According to HSE06, a Fe–vacancy defect pair (FeGa–VN) in gallium(III) nitride (charge +2, spin 2, about Cs symmetry, nucleus: N with 3 Ga at 1.92 to 1.96 Å and 1 Fe at 1.93 Å, 1.93 Å from the atom with the most spin) has a principal component of A(¹⁴N) with the smallest absolute value of 2.52 MHz, a principal component of A(¹⁴N) with the second-largest magnitude of 2.87 MHz, an A(¹⁴N) principal value (largest in magnitude) of 4.81 MHz and a core-polarization contribution to the ¹⁴N isotropic hyperfine coupling constant of -1.30 MHz. According to HSE06, Cu on Hf's site in monoclinic HfO2 in P21/c (net spin 2 μB at charge -1 and 1 μB at charge -2, in a metastable form at charge -1) has a trap level Et − Ev (-1/-2) of 1.29 eV and a trap depth Ec − Et (-1/-2) of 4.43 eV.